Se₂Y in P2₁/c by r2SCAN => theoretical density 5.87 g/cm^3, formation energy with respect to competing phases 23 meV per atom, atomization energy per atom 4.87 eV atom⁻¹